DFT results

La2PuN4 (space group Pbam) by r2SCAN -> plutonium 5f occupation number per atom 5.0, Pu 5f-band center vs. VBM (occupied states) -1.46 eV, nitrogen 2p occupation number per atom 3.7, N 2p-band center vs. VBM (occupied states) -2.26 eV
Mg3Co3(AsO4)4 (space group P21/c) by r²SCAN+U -> oxygen 2p occupation number per atom 5.1, O 2p-band center vs. VBM (occupied states) -3.09 eV
Mg4Pt2GaAl (space group P-6m2) by r2SCAN -> platinum 5d occupation number per atom 9.2, centre of gravity of the occupied Pt 5d states with respect to the Fermi energy -3.80 eV, gallium 4s occupation number per atom 1.5, centre of gravity of the occupied Ga 4s states with respect to the Fermi energy -6.68 eV, gallium 4p occupation number per atom 3.0, centre of gravity of the occupied Ga 4p states with respect to the Fermi energy -3.05 eV
NaLi6TaO6 (space group R-3m) by r2SCAN -> tantalum 5d occupation number per atom 2.4, Ta 5d-band center vs. VBM (occupied states) -3.32 eV, oxygen 2p occupation number per atom 5.2, O 2p-band center vs. VBM (occupied states) -1.77 eV
CsBe4(BO3)3 (space group Pnma) by r2SCAN -> cesium 5p occupation number per atom 5.9, Cs 5p-band center vs. VBM (occupied states) -5.91 eV, boron 2p occupation number per atom 1.1, B 2p-band center vs. VBM (occupied states) -4.45 eV, oxygen 2p occupation number per atom 5.0, O 2p-band center vs. VBM (occupied states) -2.93 eV
C5H6NO3P (space group Pna21) by r²SCAN+rVV10 -> oxygen 2p occupation number per atom 5.0, O 2p-band center vs. VBM (occupied states) -2.23 eV, nitrogen 2p occupation number per atom 3.5, N 2p-band center vs. VBM (occupied states) -5.99 eV
HfZr2Ni3PdAs4 (space group Pm) by r2SCAN -> hafnium 5d occupation number per atom 3.1, centre of gravity of the occupied Hf 5d states with respect to the Fermi energy -3.28 eV, zirconium 4d occupation number per atom 3.1, centre of gravity of the occupied Zr 4d states with respect to the Fermi energy -3.08 eV, nickel 3d occupation number per atom 8.9, centre of gravity of the occupied Ni 3d states with respect to the Fermi energy -2.27 eV
Zr5Ga (space group P-62m) by r2SCAN -> zirconium 4d occupation number per atom 3.1, centre of gravity of the occupied Zr 4d states with respect to the Fermi energy -1.50 eV, gallium 4s occupation number per atom 1.2, centre of gravity of the occupied Ga 4s states with respect to the Fermi energy -6.66 eV, gallium 4p occupation number per atom 2.4, centre of gravity of the occupied Ga 4p states with respect to the Fermi energy -2.39 eV
NaPb2CeS4 (space group P2/m) by r²SCAN+rVV10 -> lead 6s occupation number per atom 2.0, Pb 6s-band center vs. VBM (occupied states) -7.74 eV, lead 6p occupation number per atom 1.5, cerium 5d occupation number per atom 1.7, cerium 4f occupation number per atom 1.2, Ce 4f-band center vs. VBM (occupied states) -0.28 eV
C16H16BrNO3 (space group P-1) by r²SCAN+rVV10 -> carbon 2p occupation number per atom 2.7, C 2p-band center vs. VBM (occupied states) -5.23 eV, hydrogen 1s occupation number per atom 0.7, H 1s-band center vs. VBM (occupied states) -5.61 eV, oxygen 2p occupation number per atom 4.2, O 2p-band center vs. VBM (occupied states) -4.46 eV
vivianite-type Co3(PO4)2·8H2O by r²SCAN+U+rVV10 -> oxygen 2p occupation number per atom 5.1, O 2p-band center vs. VBM (occupied states) -4.57 eV
Cr2Te2ICl (space group Pmm2) by r²SCAN+rVV10 -> chromium 3d occupation number per atom 4.8, centre of gravity of the occupied Cr 3d states with respect to the Fermi energy -2.26 eV, tellurium 5s occupation number per atom 1.8, centre of gravity of the occupied Te 5s states with respect to the Fermi energy -11.18 eV, tellurium 5p occupation number per atom 4.4, centre of gravity of the occupied Te 5p states with respect to the Fermi energy -2.77 eV